Calculated properties

HSE06-D3(BJ)//r²SCAN+rVV10 gives the reaction W(CO)6 → W(CO)5* + CO on amorphous Si3N4 with 4.3 NH2 and 4.3 NH per nm² (1.16 nm² cell) (remark: r2SCAN+rVV10 missed its lab check on barriers; its edge-sharing tetrahedra may be unusually reactive; one patch of a glass that a learned potential made; the slab has a lower form) an activation barrier (from the adsorbed state) of 1.36 eV and a transition-state energy (relative to the separated reactants) of 0.64 eV. DFT (r2SCAN) gives the 22 non-hydroxyl O atoms (those within 4 Å of the defect) at an O vacancy holding two H (charge +2; as one H on metal and a hydroxyl; the missing O was bonded to 4 In and 1 Zn; nearest metals Zn at 2.0 Å, In at 2.3 Å, In at 2.6 Å, In at 2.7 Å and In at 2.8 Å) in amorphous In-Zn oxide (In:Zn = 5:1) (remark: not checked against measurements; a learned potential made the glass; without the cell's charged background, about 0.2 eV higher per unit of positive charge) a mean initial-state O 1s binding-energy shift (relative to the same atoms without the defect) of 0.15 eV. HISS predicts that an Al<sub>Si</sub>-Au<sub>Si</sub> pair in diamond cubic elemental silicon in Fd-3m (net spin 1 μB at charge -1 and 0 μB at charge -2) has a mass-weighted displacement ΔQ between the charge states (-1/-2) of 2.26 amu^½ Å and a largest displacement of an atom between the charge states (-1/-2) of 0.12 Å. r²SCAN+rVV10 gives a freestanding Hf<sub>0.5</sub>Zr<sub>0.5</sub>O<sub>2</sub> membrane with (211) faces and 5 cation layers, derived from the antipolar orthorhombic Pbca polymorph (indexed on a 10.0 × 5.2 × 5.1 Å cell, Hf and Zr in alternate planes, bare) (remark: not checked against measurements; the k-mesh can miss a band edge) an ionisation energy (face with the higher vacuum level) of 7.07 eV, an ionisation energy (face with the lower vacuum level) of 7.02 eV, an electron affinity (face with the higher vacuum level) of 2.99 eV, an electron affinity (face with the lower vacuum level) of 2.94 eV and a computed band gap (counting any surface states) of 4.08 eV. r²SCAN-D4//ωB97X-D3(BJ) predicts that the gas-phase dissociative electron attachment e⁻ + Si(O)HBr → SiOBr⁻ + H (remark: not checked against measurements) has a thermochemical threshold energy at 0 K of 0.27 eV. scalar-relativistic Hartree-Fock predicts that an isolated pair of neutral Ru and Pt atoms (lowest electronic state found, relative to the separate atoms) (remark: not checked against measurements) has an interaction energy (0.4 Å apart) of 7777.7 eV, an interaction energy (0.45 Å apart) of 5396.6 eV, an interaction energy (0.5 Å apart) of 3834.1 eV, an interaction energy (0.6 Å apart) of 2088.9 eV, an interaction energy (0.7 Å apart) of 1205.0 eV and an interaction energy (0.8 Å apart) of 704.2 eV. DD-PBE0 on HSE06 geometries gives N on O's site next to N on O's site in monoclinic HfO2 in P21/c (charge +1, spin 1/2, on the O site with 3 Hf at a mean 2.08 Å and the O site with 3 Hf at a mean 2.08 Å, about C1 symmetry, nucleus: Hf with 5 O at 2.09 to 2.17 Å and 2 N at 2.10 to 2.19 Å, 2.1 Å from the atom with the most spin) a net spin on the atom (in its Voronoi cell) of 0.000 electrons. ωB97M-V//ωB97X-D3(BJ) gives the gas-phase dissociative ionization e⁻ + Ni(CO)(PMe3) → Ni(CO) + PMe3⁺ + 2 e⁻ (remark: not checked against measurements) a thermochemical threshold energy at 0 K of 9.60 eV.